First-principles data

## vacuum-separated Hf<sub>0.5</sub>Zr<sub>0.5</sub>O<sub>2</sub> (011) slab containing 8 cation planes and constructed from the non-centrosymmetric orthorhombic structure (space group Pca2_1), polar axis c, Hf and Zr in alternate planes, at -1.5% biaxial strain, with 1 × (OH⁻ added on the positive face and H⁺ added on the negative face) per 36 Å² cell
r2SCAN+rVV10 results
remark: not checked against measurements
average bond length d<sub>avg</sub> of O coordinated to 2 metal atoms at the surface with negative polarization charge: 2.05 Å
avg. O Bader charge (bound to 2 cations, negative polar face): -1.31 e
average bond length d<sub>avg</sub> of O coordinated to 3 metal atoms at the surface with negative polarization charge: 2.11 Å
avg. O Bader charge (bound to 3 cations, negative polar face): -1.31 e
mean length of the bonds from OH to its 2 coordinating metal ions at the negative polar termination: 2.20 Å
mean Bader charge of μ_2-OH on the face at the negative end of the polarization: -0.72 e

## rhombohedral InSe, As interstitial
G₀W₀@r2SCAN + r2SCAN+rVV10 relaxation energies results
remark: a lower state may be missing; not converged with the cell's size; not checked against measurements
(0/+) charge transition level above the VBM: 0.50 eV
acceptor ionization energy (−/0): 1.02 eV

## gaseous LaCl3(PH3), name: trichloro(phosphine)lanthanum
PBE0-D3(BJ)//ωB97X-D3(BJ) results
remark: not checked against measurements
vertical IE: 10.21 eV
first adiabatic ionization energy: 9.05 eV
EA_v: 0.57 eV
adiabatic EA: 1.06 eV
vertical detachment energy of the anion: 1.40 eV

## low quartz (SiO<sub>2</sub>), complex of the H interstitial and C at the Si position, charge +1, atom: O with 1 H at 0.97 Å and 1 Si at 1.63 Å, 1.0 Å from the defect
r2SCAN meta-GGA results
ground-state partial charge on oxygen from Bader analysis: -1.47 e
Δq<sub>Bader</sub>(O) relative to the pristine bulk: 0.15 e

## WCl<sub>5</sub> adsorbed on the hydroxylated α-Al<sub>2</sub>O<sub>3</sub> (0001) surface (15.3 bridging OH nm⁻²), coverage 0.73 per nm², reacted: WOHCl5 (with OH from the surface, unbound)
HSE06-D3//r2SCAN+rVV10 results
remark: not checked against measurements; other products may be lower
adsorption energy of the reacted state relative to the gas-phase molecule (negative if exothermic): -1.78 eV

## amorphous-phase InGaZnO<sub>4</sub>, O atom (neighbours Zn at 1.95 Å (which has 6 O), Ga at 1.95 Å (6 O), Zn at 2.00 Å (5 O), In at 2.17 Å (7 O)), defect-free, melt-quenched sample 7, broadened by 1 eV, energy scale aligned to the experimental peak of ZnO
r2SCAN with half a core hole results
remark: not checked against measurements; a learned potential made the glass
absolute height of the 1st of 3 peaks in the oxygen K-edge absorption spectrum: 0.87 Mb
O K-edge XANES peak height (absolute cross section, 2nd of 3 peaks): 1.27 Mb
O K-edge absorption cross section at the 3rd of 3 peaks: 0.45 Mb

## Ru (Fm-3m, No. 225), Cu_Ru at the ISF on the (111) plane, with respect to the same site in the bulk
PBEsol on rescaled r2SCAN geometries (VASP) results
remark: not checked against measurements
relative energy of the site with local hexagonal stacking at a distance of 1.1 Å from the middle of the fault: 0.308 eV
site energy at 3.2 Å from the fault center (cubic stacking): 0.062 eV
site energy at 5.4 Å from the fault center (cubic stacking): -0.063 eV

## SiO<sub>2</sub>/Si(001), O atom (bonded to 2 Si at 1.57 to 1.80 Å with an angle of 144°; 3.6 Å from the defect's centre; 3.1 Å into the amorphous SiO2 from the interface) at an O dangling bond (backed by one Si) (charge -1; 4.0 Å into the amorphous SiO2 from the interface) in a stack
r2SCAN ΔSCF on HSE06 geometries results
remark: atoms' shifts narrowly missed their lab check; one small model of the interface
ΔBE(O 1s) vs. the interior mean of defect-free amorphous SiO<sub>2</sub>: -2.60 eV